SevenNet-l3i5 (machine-learned potential) predicts that tetragonal MgZn<sub>2</sub>O<sub>3</sub> (space group I-4m2) (under biaxial strain of -1.2% in the (001) plane) has a volume of 12.3 Å³ per atom.